First-principles data

Calculations on O7Pb3Sn2 (I4/mmm, #139) with PBEsol yield a mean electron mass of 0.34 electron masses.
Calculations on LiMn2Te4 (Fd-3m) with LDA yield a density of states within about 0.4 eV of the Fermi level of 0.641 states/eV per atom, a spin polarisation near the Fermi level of 7.68 % and a largest spin moment on one atom of 3.299 μB.
Calculations on Be3Na2S4 (P-6m2, #187) with rSCAN yield a mean electron mass of 0.54 electron masses.
Calculations on GaAlPAs (P3m1) (+0.5% biaxial strain in the (0001) plane) with GW (G₀W₀@PBE) yield a theoretical smallest direct gap of 1.857 eV.